- scandium dioxide [#12]: Boltzmann equation in r2SCAN off-diagonal share of the lattice thermal conductivity at 300 K from r2SCAN Boltzmann transport 1.03 %, κL anisotropy (max/min) at 300 K from the r²SCAN phonon BTE 1.18, lowest principal lattice thermal conductivity at 300 K from the phonon Boltzmann equation with r2SCAN force constants 22.35 W m⁻¹ K⁻¹, mean relative phonon linewidth at 300 K (r2SCAN) 0.8 %, κl,avg (300 K, phonon BTE, r2SCAN) 24.40 W m⁻¹ K⁻¹
- Cd2GeSiP4 [I-4]: Boltzmann equation in r2SCAN off-diagonal share of the lattice thermal conductivity at 300 K from r2SCAN Boltzmann transport 0.00 %, κL anisotropy (max/min) at 300 K from the r²SCAN phonon BTE 1.08, lowest principal lattice thermal conductivity at 300 K from the phonon Boltzmann equation with r2SCAN force constants 12.36 W m⁻¹ K⁻¹, mean ratio of phonon line width to phonon frequency at 300 K (DFT-BTE, r2SCAN) 0.90 %, avg. lattice thermal conductivity (LTC) at 300 K with the r2SCAN meta-GGA 13.0 W m⁻¹ K⁻¹
- HfMoN2 [Pnma]: Boltzmann equation in r2SCAN off-diagonal share of the lattice thermal conductivity at 300 K from r2SCAN Boltzmann transport 1.05 %, mean relative phonon linewidth at 300 K (r2SCAN) 1.0 %
- MgSe₄Tb₂ [#227]: Boltzmann equation in r2SCAN off-diagonal share of the lattice thermal conductivity at 300 K from r2SCAN Boltzmann transport 3.75 %, κL anisotropy (max/min) at 300 K from the r²SCAN phonon BTE 1.00, lowest principal lattice thermal conductivity at 300 K from the phonon Boltzmann equation with r2SCAN force constants 4.72 W m⁻¹ K⁻¹, mean ratio of phonon line width to phonon frequency at 300 K (DFT-BTE, r2SCAN) 1.32 %, avg. lattice thermal conductivity (LTC) at 300 K with the r2SCAN meta-GGA 4.7 W m⁻¹ K⁻¹
- monoclinic CaO₆Sr₂W: Boltzmann equation in r2SCAN off-diagonal share of the lattice thermal conductivity at 300 K from r2SCAN Boltzmann transport 15.51 %, κL anisotropy (max/min) at 300 K from the r²SCAN phonon BTE 1.17, lowest principal lattice thermal conductivity at 300 K from the phonon Boltzmann equation with r2SCAN force constants 2.49 W m⁻¹ K⁻¹, mean ratio of phonon line width to phonon frequency at 300 K (DFT-BTE, r2SCAN) 3.37 %, avg. lattice thermal conductivity (LTC) at 300 K with the r2SCAN meta-GGA 2.67 W m⁻¹ K⁻¹
- ZnInPS [R3m]: Boltzmann equation in r2SCAN off-diagonal share of the lattice thermal conductivity at 300 K from r2SCAN Boltzmann transport 1.00 %, κL anisotropy (max/min) at 300 K from the r²SCAN phonon BTE 1.22, lowest principal lattice thermal conductivity at 300 K from the phonon Boltzmann equation with r2SCAN force constants 12.29 W m⁻¹ K⁻¹, mean ratio of phonon line width to phonon frequency at 300 K (DFT-BTE, r2SCAN) 2.00 %, avg. lattice thermal conductivity (LTC) at 300 K with the r2SCAN meta-GGA 13.2 W m⁻¹ K⁻¹
- thallium indium disulfide-III [#194]: Boltzmann equation in r2SCAN+rVV10 off-diagonal share of the lattice thermal conductivity at 300 K from r2SCAN Boltzmann transport 9.32 %, κL anisotropy (max/min) at 300 K from the r²SCAN phonon BTE 1.41, lowest principal lattice thermal conductivity at 300 K from the phonon Boltzmann equation with r2SCAN force constants 1.30 W m⁻¹ K⁻¹, mean ratio of phonon line width to phonon frequency at 300 K (DFT-BTE, r2SCAN) 5.15 %, κl,avg (300 K, phonon BTE, r2SCAN) 1.65 W m⁻¹ K⁻¹
- BeSe₄Zn₃ [#160]: Boltzmann equation in r2SCAN off-diagonal share of the lattice thermal conductivity at 300 K from r2SCAN Boltzmann transport 1.46 %, κL anisotropy (max/min) at 300 K from the r²SCAN phonon BTE 1.15, lowest principal lattice thermal conductivity at 300 K from the phonon Boltzmann equation with r2SCAN force constants 14.12 W m⁻¹ K⁻¹, mean ratio of phonon line width to phonon frequency at 300 K (DFT-BTE, r2SCAN) 1.18 %, avg. lattice thermal conductivity (LTC) at 300 K with the r2SCAN meta-GGA 15.5 W m⁻¹ K⁻¹
- O₆PdSrTe [#149]: Boltzmann equation in r2SCAN off-diagonal share of the lattice thermal conductivity at 300 K from r2SCAN Boltzmann transport 1.49 %, κL anisotropy (max/min) at 300 K from the r²SCAN phonon BTE 2.61, lowest principal lattice thermal conductivity at 300 K from the phonon Boltzmann equation with r2SCAN force constants 4.77 W m⁻¹ K⁻¹, mean ratio of phonon line width to phonon frequency at 300 K (DFT-BTE, r2SCAN) 0.75 %, avg. lattice thermal conductivity (LTC) at 300 K with the r2SCAN meta-GGA 9.91 W m⁻¹ K⁻¹
- Cu₂Se₃Ti [#12]: Boltzmann equation in r2SCAN+rVV10 off-diagonal share of the lattice thermal conductivity at 300 K from r2SCAN Boltzmann transport 6.12 %, κL anisotropy (max/min) at 300 K from the r²SCAN phonon BTE 1.79, lowest principal lattice thermal conductivity at 300 K from the phonon Boltzmann equation with r2SCAN force constants 1.82 W m⁻¹ K⁻¹, mean ratio of phonon line width to phonon frequency at 300 K (DFT-BTE, r2SCAN) 3.30 %, κl,avg (300 K, phonon BTE, r2SCAN) 2.60 W m⁻¹ K⁻¹
- CuInSSe [#24]: Boltzmann equation in r2SCAN off-diagonal share of the lattice thermal conductivity at 300 K from r2SCAN Boltzmann transport 1.70 %, κL anisotropy (max/min) at 300 K from the r²SCAN phonon BTE 1.05, lowest principal lattice thermal conductivity at 300 K from the phonon Boltzmann equation with r2SCAN force constants 6.08 W m⁻¹ K⁻¹, mean ratio of phonon line width to phonon frequency at 300 K (DFT-BTE, r2SCAN) 2.84 %, κl,avg (300 K, phonon BTE, r2SCAN) 6.26 W m⁻¹ K⁻¹
- AgCsNpS₃ [#63]: Boltzmann equation in r2SCAN+rVV10 off-diagonal share of the lattice thermal conductivity at 300 K from r2SCAN Boltzmann transport 3.14 %, mean ratio of phonon line width to phonon frequency at 300 K (DFT-BTE, r2SCAN) 1.62 %
- Ge₃P₄ [#215]: Boltzmann equation in r2SCAN off-diagonal share of the lattice thermal conductivity at 300 K from r2SCAN Boltzmann transport 0.47 %, κL anisotropy (max/min) at 300 K from the r²SCAN phonon BTE 1.00, lowest principal lattice thermal conductivity at 300 K from the phonon Boltzmann equation with r2SCAN force constants 24.62 W m⁻¹ K⁻¹, mean ratio of phonon line width to phonon frequency at 300 K (DFT-BTE, r2SCAN) 0.28 %, avg. lattice thermal conductivity (LTC) at 300 K with the r2SCAN meta-GGA 24.62 W m⁻¹ K⁻¹
- BaTi2O5 [C2]: Boltzmann equation in r2SCAN off-diagonal share of the lattice thermal conductivity at 300 K from r2SCAN Boltzmann transport 25.79 %, κL anisotropy (max/min) at 300 K from the r²SCAN phonon BTE 1.33, κ_lat along the lowest-conductivity axis (T = 300 K, r²SCAN) 2.32 W m⁻¹ K⁻¹, mean ratio of phonon line width to phonon frequency at 300 K (DFT-BTE, r2SCAN) 3.65 %, κl,avg (300 K, phonon BTE, r2SCAN) 2.73 W m⁻¹ K⁻¹ [experimental value: thermal conductivity 0.0302 W/(cm K) (328.3 K)]
- ordered InAs₀.₅P₀.₅ [#115]: Boltzmann equation in r2SCAN+rVV10 off-diagonal share of the lattice thermal conductivity at 300 K from r2SCAN Boltzmann transport 0.00 %, κL anisotropy (max/min) at 300 K from the r²SCAN phonon BTE 1.07, lowest principal lattice thermal conductivity at 300 K from the phonon Boltzmann equation with r2SCAN force constants 36.00 W m⁻¹ K⁻¹, mean ratio of phonon line width to phonon frequency at 300 K (DFT-BTE, r2SCAN) 0.80 %, direction-averaged lattice thermal conductivity κL at 300 K from dispersion-corrected r2SCAN 37.78 W m⁻¹ K⁻¹
- STeZr [#156]: Boltzmann equation in r2SCAN+rVV10 off-diagonal share of the lattice thermal conductivity at 300 K from r2SCAN Boltzmann transport 0.37 %, mean phonon Γ/ω (r2SCAN+vdW, 300 K) 1.2 %
- BaZn2Si2O7 [Cmcm]: Boltzmann equation in r2SCAN off-diagonal share of the lattice thermal conductivity at 300 K from r2SCAN Boltzmann transport 11.48 %, κL anisotropy (max/min) at 300 K from the r²SCAN phonon BTE 1.71, κ_lat along the lowest-conductivity axis (T = 300 K, r²SCAN) 1.98 W m⁻¹ K⁻¹, mean ratio of phonon line width to phonon frequency at 300 K (DFT-BTE, r2SCAN) 2.35 %, κl,avg (300 K, phonon BTE, r2SCAN) 2.76 W m⁻¹ K⁻¹
- AgCdInSe3 [Cm]: Boltzmann equation in r2SCAN+rVV10 off-diagonal share of the lattice thermal conductivity at 300 K from r2SCAN Boltzmann transport 12.79 %, κL anisotropy (max/min) at 300 K from the r²SCAN phonon BTE 1.61, lowest principal lattice thermal conductivity at 300 K from the phonon Boltzmann equation with r2SCAN force constants 0.63 W m⁻¹ K⁻¹, mean ratio of phonon line width to phonon frequency at 300 K (DFT-BTE, r2SCAN) 5.26 %, κl,avg (300 K, phonon BTE, r2SCAN) 0.78 W m⁻¹ K⁻¹
- Hg₂Se₄Sn [#82]: Boltzmann equation in r2SCAN+rVV10 off-diagonal share of the lattice thermal conductivity at 300 K from r2SCAN Boltzmann transport 7.34 %, κL anisotropy (max/min) at 300 K from the r²SCAN phonon BTE 1.37, lowest principal lattice thermal conductivity at 300 K from the phonon Boltzmann equation with r2SCAN force constants 0.79 W m⁻¹ K⁻¹, mean ratio of phonon line width to phonon frequency at 300 K (DFT-BTE, r2SCAN) 4.31 %, direction-averaged lattice thermal conductivity κL at 300 K from dispersion-corrected r2SCAN 0.981 W m⁻¹ K⁻¹
- Ag₂In₂SeTe₃ [#5]: Boltzmann equation in r2SCAN+rVV10 off-diagonal share of the lattice thermal conductivity at 300 K from r2SCAN Boltzmann transport 8.73 %, κL anisotropy (max/min) at 300 K from the r²SCAN phonon BTE 1.09, lowest principal lattice thermal conductivity at 300 K from the phonon Boltzmann equation with r2SCAN force constants 1.05 W m⁻¹ K⁻¹, mean ratio of phonon line width to phonon frequency at 300 K (DFT-BTE, r2SCAN) 6.01 %, κl,avg (300 K, phonon BTE, r2SCAN) 1.08 W m⁻¹ K⁻¹
- half-Heusler PdSnTi: Boltzmann equation in r2SCAN+rVV10 off-diagonal share of the lattice thermal conductivity at 300 K from r2SCAN Boltzmann transport 0.46 %, κL anisotropy (max/min) at 300 K from the r²SCAN phonon BTE 1.00, lowest principal lattice thermal conductivity at 300 K from the phonon Boltzmann equation with r2SCAN force constants 15.60 W m⁻¹ K⁻¹, mean phonon Γ/ω (r2SCAN+vdW, 300 K) 0.6 %, direction-averaged lattice thermal conductivity κL at 300 K from dispersion-corrected r2SCAN 15.6 W m⁻¹ K⁻¹
- spinel Sn3N4 [Fd-3m]: Boltzmann equation in r2SCAN off-diagonal share of the lattice thermal conductivity at 300 K from r2SCAN Boltzmann transport 1.61 %, κL anisotropy (max/min) at 300 K from the r²SCAN phonon BTE 1.00, lowest principal lattice thermal conductivity at 300 K from the phonon Boltzmann equation with r2SCAN force constants 43.28 W m⁻¹ K⁻¹, mean ratio of phonon line width to phonon frequency at 300 K (DFT-BTE, r2SCAN) 0.69 %, avg. lattice thermal conductivity (LTC) at 300 K with the r2SCAN meta-GGA 43.28 W m⁻¹ K⁻¹
- chalcopyrite lithium gallium selenide: Boltzmann equation in r2SCAN off-diagonal share of the lattice thermal conductivity at 300 K from r2SCAN Boltzmann transport 1.24 %, κL anisotropy (max/min) at 300 K from the r²SCAN phonon BTE 1.46, lowest principal lattice thermal conductivity at 300 K from the phonon Boltzmann equation with r2SCAN force constants 9.23 W m⁻¹ K⁻¹, mean ratio of phonon line width to phonon frequency at 300 K (DFT-BTE, r2SCAN) 0.93 %, avg. lattice thermal conductivity (LTC) at 300 K with the r2SCAN meta-GGA 10.64 W m⁻¹ K⁻¹
- digallium pentatelluride [#87]: Boltzmann equation in r2SCAN+rVV10 off-diagonal share of the lattice thermal conductivity at 300 K from r2SCAN Boltzmann transport 2.00 %, κL anisotropy (max/min) at 300 K from the r²SCAN phonon BTE 1.68, lowest principal lattice thermal conductivity at 300 K from the phonon Boltzmann equation with r2SCAN force constants 2.54 W m⁻¹ K⁻¹, mean ratio of phonon line width to phonon frequency at 300 K (DFT-BTE, r2SCAN) 1.20 %, direction-averaged lattice thermal conductivity κL at 300 K from dispersion-corrected r2SCAN 3.1 W m⁻¹ K⁻¹